crystal, space group, case, theory, result, experiment
Ta4OsSb4, "I4/m, No. 87", -, r2SCAN+rVV10, ρ 12.15 g/cm³; E_hull (compound itself excluded from the hull) 135 meV per atom; E_coh 6.03 eV/atom; N(EF) 0.37 per eV per atom, -
Rb4La2BiSbF16, "P1, No. 1", -, r2SCAN, ρ 5.15 g/cm³; E_hull (compound itself excluded from the hull) 24 meV per atom; E_coh 4.60 eV/atom, -
ZnBe2O3, Cmc21, -, r2SCAN, ρ 4.44 g/cm³; E_hull (compound itself excluded from the hull) 21 meV per atom; E_coh 5.44 eV/atom, -
K6Ni3Si46, "Pm-3, No. 200", no spin, HSE06, ρ 2.61 g/cm³, -
LiAlW4Si7N16, "R-3m, No. 166", -, r2SCAN, ρ 6.50 g/cm³; E_hull (compound itself excluded from the hull) 20 meV per atom; E_coh 6.16 eV/atom, -
Zn2In2RhVO9, "Cmcm, No. 63", -, r2SCAN, ρ 6.39 g/cm³; E_hull (compound itself excluded from the hull) 17 meV per atom; E_coh 4.69 eV/atom, -
CaAsP2, "P-1, No. 2", -, r2SCAN, ρ 3.45 g/cm³; E_hull (compound itself excluded from the hull) 39 meV per atom; E_coh 3.62 eV/atom; N(EF) 0.02 per eV per atom, -
CaGeBi, "Cmcm, No. 63", -, rev-vdW-DF2, ρ 6.55 g/cm³; E_hull (compound itself excluded from the hull) 94 meV per atom; N(EF) 0.46 per eV per atom, -
vacancy-ordered double perovskite Cs2SnCl6, -, -, r2SCAN, ρ 3.44 g/cm³; E_coh 3.18 eV/atom, -
TiNb4MoAl2, "P-4m2, No. 115", -, r2SCAN, ρ 7.01 g/cm³; E_hull (compound itself excluded from the hull) 76 meV per atom; E_coh 5.63 eV/atom; N(EF) 1.44 per eV per atom, -
LiCo3Ni4Si14, "Immm, No. 71", -, r2SCAN, ρ 4.96 g/cm³; E_hull (compound itself excluded from the hull) 33 meV per atom; E_coh 4.92 eV/atom; N(EF) 0.12 per eV per atom, -
Li2CuTaTe4, "P-42m, No. 111", -, r2SCAN, ρ 4.91 g/cm³; E_hull (compound itself excluded from the hull) 27 meV per atom; E_coh 3.65 eV/atom, -
Ta3SiN4, "Pm-3m, No. 221", -, r2SCAN, ρ 12.29 g/cm³; E_hull (compound itself excluded from the hull) 782 meV per atom; E_coh 6.49 eV/atom; N(EF) 0.37 per eV per atom, -
CoSbTe, "Pmn21, No. 31", -, r2SCAN, ρ 8.16 g/cm³; E_hull (compound itself excluded from the hull) -21 meV per atom; E_coh 3.36 eV/atom; N(EF) 0.22 per eV per atom, "CoSbTe (marcasite type, Pnnm): density 8.11 g/cm³ (298 K, X-ray density)"
WSi2, "Cccm, No. 66", -, r2SCAN, ρ 9.91 g/cm³; E_hull (compound itself excluded from the hull) 19 meV per atom; E_coh 6.06 eV/atom; N(EF) 0.04 per eV per atom, WSi2 (I4/mmm): density 9.8 g/cm³
orthorhombic CaMoO3, -, -, r2SCAN+U, ρ 5.10 g/cm³; E_hull (compound itself excluded from the hull) 6 meV per atom, "density 5.171 g/cm³ (perovskite type, X-ray cell volume)"
GaVO4, "Cmcm, No. 63", -, r2SCAN, ρ 4.46 g/cm³; E_hull (compound itself excluded from the hull) -15 meV per atom; E_coh 5.48 eV/atom, -
high-pressure δ-V2O5, -, -, r2SCAN+U, ρ 4.23 g/cm³; E_hull (compound itself excluded from the hull) 49 meV per atom, "V2O5 (orthorhombic, Pmmn): density 3.36 g/cm³"
Nb2N3, Pnma, -, r2SCAN, ρ 7.57 g/cm³; E_hull (compound itself excluded from the hull) 13 meV per atom; E_coh 6.57 eV/atom; N(EF) 0.24 per eV per atom, -
CsPtBS3, Cmcm, -, HSEsol, ρ 4.67 g/cm³; E_hull (compound itself excluded from the hull) 219 meV per atom, -
V11SiO24, "P-1, No. 2", -, r2SCAN+U, ρ 4.64 g/cm³; E_hull (compound itself excluded from the hull) 26 meV per atom, -
NaCd12In, "P-6, No. 174", -, r2SCAN, ρ 7.97 g/cm³; E_hull (compound itself excluded from the hull) 44 meV per atom; E_coh 1.17 eV/atom; N(EF) 0.31 per eV per atom, -
V2Mo2O11, "Pmn21, No. 31", -, r2SCAN+U, ρ 3.88 g/cm³; E_hull (compound itself excluded from the hull) 30 meV per atom, -
Nb2GaN, "P63/mmc, No. 194", -, r2SCAN, ρ 8.10 g/cm³; E_hull (compound itself excluded from the hull) 82 meV per atom; E_coh 5.93 eV/atom; N(EF) 0.28 per eV per atom, -
Zr4O5N2, "Aea2, No. 41", -, r2SCAN, ρ 5.91 g/cm³; E_hull (compound itself excluded from the hull) 69 meV per atom; E_coh 7.30 eV/atom, -
Al2O3, "C2/m, No. 12", -, r2SCAN, ρ 3.15 g/cm³; E_hull (compound itself excluded from the hull) 57 meV per atom; E_coh 6.39 eV/atom, "Al2O3 (phase not stated): density 4 g/cm³ (fibre), cohesive energy 3077 kJ/mol (298 K, atomisation enthalpy at 25 C, from thermochemical cycle)"
Cs3VTe4, "Cmc21, No. 36", -, r2SCAN+rVV10, ρ 4.37 g/cm³; E_hull (compound itself excluded from the hull) 53 meV per atom; E_coh 3.10 eV/atom, -
La3Au3As4, "I-43d, No. 220", -, r2SCAN, ρ 9.13 g/cm³; E_hull (compound itself excluded from the hull) 54 meV per atom; E_coh 4.41 eV/atom, -
CaLaMg2Au3Te2, "P4/nmm, No. 129", -, r2SCAN, ρ 7.97 g/cm³; E_hull (compound itself excluded from the hull) 77 meV per atom; E_coh 3.78 eV/atom; N(EF) 0.26 per eV per atom, -
LiVS2, "P31m, No. 157", -, r2SCAN, ρ 3.19 g/cm³; E_hull (compound itself excluded from the hull) -26 meV per atom; E_coh 4.41 eV/atom, -
La2NiBi6, "P-4m2, No. 115", -, r2SCAN, ρ 9.62 g/cm³; E_hull (compound itself excluded from the hull) 72 meV per atom; E_coh 3.42 eV/atom; N(EF) 0.49 per eV per atom, -
ScHf2N3, "P63mc, No. 186", -, r2SCAN, ρ 10.67 g/cm³; E_hull (compound itself excluded from the hull) 2 meV per atom; E_coh 7.23 eV/atom; N(EF) 0.14 per eV per atom, -